Simulation summary

RPBE ΔSCF on r2SCAN+rVV10 geometries gives a Si atom (bonded to 4 H, and to N of the surface) of intact adsorbed SiH4 on distorted form of the adsorbate-free c-TaN(100) surface (coverage 0.65 per nm²) (remark: its lab check passed, but had no case like this; the thin slab distorts; the surface is metastable, as it has a lower form; the slab is probably too thin, so it may be 0.4 eV off; at best metastable, as a reacted form is lower) a core-level Si 2p3/2 binding energy (from the Fermi level, calibrated to one measured line) of 101.45 eV.
DFT (r2SCAN) predicts that an O vacancy in amorphous InGaZnO4 (cooled at 270 K/ps) (Fermi level at the conduction band minimum, against ½O2) (remark: a learned potential made the glass; not checked against measurements) has a standard deviation over sites of the formation energy (charge +2) of 0.69 eV.
rev-vdW-DF2 gives the band of the bend of GeH bonded to three Si (2 modes per cell) at the reacting site before the step Cl* + H* → HCl(g) (at two bonded surface atoms (Si-Cl and Ge-H)) on otherwise hydrogen-terminated Si(110) surface (1.3 nm² cell) a harmonic wavenumber (intensity-weighted mean) of 560 cm-1.
r2SCAN+rVV10 gives a short-circuited metal-insulator-metal stack of hexagonal wurtzite Al0.67Sc0.33N(0001) with SrO-terminated SrIrO3(001) on both sides (8 cation planes thick, ordered alloy with zigzag chains of the rarer cation, cubic perovskite SrIrO3 strained to fit the film, single domain, polarity named as it started, at the interface that the polarization points toward) (remark: not checked against measurements; the electrode is strained by up to 5.1%; the film didn't stay uniform, so its phase and any polarization are only the starting ones; an electrode reconstructed; an interface reacted) a distance from the film's outermost cations to the electrode's first plane of 2.43 Å, a buckling of the electrode's first plane of 1.02 Å, a Bader charge of the nearer half of the electrode of -3.45 e/nm², a mean Bader charge of the film's outermost N of -2.22 e and a greatest height of the film's N beyond its outermost cations of 0.04 Å.
scalar-relativistic PBE0 gives a two-atom system of uncharged Te and Bi in free space (lowest electronic state found, head-on collision, by centre-of-mass energy) (remark: not checked against measurements) a distance of closest approach (at 300 eV) of 1.056 Å, a distance of closest approach (at 1000 eV) of 0.791 Å and a distance of closest approach (at 3000 eV) of 0.579 Å.
HISS gives Te on O's site in α-quartz SiO2 in P3221 (net spin 1 μB at charge +1 and 0 μB at charge 0) (remark: such values missed their lab check) an emission width at 0 K (electron capture at charge +1) of 0.60 eV and an emission width at 0 K (hole capture at charge 0) of 0.59 eV.
DFT (r2SCAN) gives a free-standing 0.65 nm thick (11-20) film of Pd2Si in P-62m (10 atomic layers, unlike faces with the top one Pd-terminated and cut 0.44 Å above the next Pd layer) a relaxed interlayer spacing (layers 1 and 2 from the top) of 0.659 Å, a relaxed interlayer spacing (layers 2 and 3 from the top) of 0.365 Å and a relaxed interlayer spacing (layers 3 and 4 from the top) of 0.543 Å.
DFT (r2SCAN) predicts that the (O_N–B_Al) defect complex in wurtzite aluminum nitride (in its lowest form at each charge) (remark: not checked against measurements) has a lowest principal value of the elastic dipole (positive if it expands the crystal) (charge 0) of -13.0 eV, a middle principal value of the elastic dipole (positive if it expands the crystal) (charge 0) of -11.0 eV and a highest principal value of the elastic dipole (positive if it expands the crystal) (charge 0) of 2.4 eV.